Computed values

Ba$_2$Mg$_{17}$ (R-3m), geometry optimized at the r²SCAN level
functional: PBEsol
⟨v$_F$⟩: 4.53 ×10⁵ m/s

Hf2Al (I4/mcm), r2SCAN structure
functional: LAK
⟨v$_F$⟩: 4.15 ×10⁵ m/s

L12 LaSn3 (Pm-3m), r2SCAN structure
functional: r²SCAN
⟨v$_F$⟩: 9.99 ×10⁵ m/s

L21 MgNi$_2$Sn, geometry optimized at the r²SCAN level
functional: r²SCAN
⟨v$_F$⟩: 7.15 ×10⁵ m/s

C15 NbBe$_2$, geometry optimized at the r²SCAN level
functional: LAK
⟨v$_F$⟩: 3.87 ×10⁵ m/s

Y$_4$PtGa$_{12}$ (Im-3m), geometry optimized at the r²SCAN level
functional: r²SCAN + SOC
⟨v$_F$⟩: 6.76 ×10⁵ m/s

antiperovskite La3InN (Pm-3m), r2SCAN structure
functional: r²SCAN
remark: without dispersion, so weakly bound layers or chains may lie too far apart
⟨v$_F$⟩: 4.81 ×10⁵ m/s

antiperovskite Sc$_3$AlC (Pm-3m), geometry optimized at the r²SCAN level
functional: r²SCAN
remark: its Fermi surface is small, so slight doping could change this greatly
⟨v$_F$⟩: 2.55 ×10⁵ m/s